Computed values

According to PBEsol, fully quasi-harmonic, tetragonal AlCa<sub>2</sub>LaO<sub>5</sub> (#99) has a direction-averaged CLTE (PBEsol, full QHA, T = 300 K) of 15.5 ppm/°C.